With PBEsol ΔSCF on r²SCAN+rVV10 geometries, we obtain for an O atom (in CF2O; bonded to C, and to Si of the surface) of reacted COF2 (turned into CHF2O2 (with OH from the slab, on Si)) on α-cristobalite SiO2 (101) with silanol number α_OH = 4.9 nm⁻² (single silanols) (surface coverage 0.61 nm⁻²) (remark: its lab check passed, but had no case like this; other products may be lower) a binding energy E_b of the oxygen 1s level with respect to the vacuum level of the surface without adsorbates (calibrated to one measured line) of 538.90 eV and an O 1s chemical shift referenced to the substrate's own O 1s line of 0.95 eV.